Simulation summary

With DFT-PBEsol, we obtain for Te migration along the fcc Rh Σ11 (113)[1-10] symmetric tilt GB (remark: the same calculation in r2SCAN missed its lab check) an activation enthalpy of diffusion in the [1-10] direction, including any defect formation enthalpy of 2.44 eV, an activation enthalpy of diffusion in the [33-2] direction, including any defect formation enthalpy of 3.36 eV, a minimum activation energy over directions, referenced to bulk diffusion of -1.07 eV and an activation energy in the easiest direction minus the bulk value, plus the segregation energy of -1.57 eV.
Calculations on Ge diffusion in bulk Cu with DFT-PBEsol (remark: the same calculation in r2SCAN missed its lab check) yield an activation energy for diffusion (including any defect formation energy) of 1.87 eV.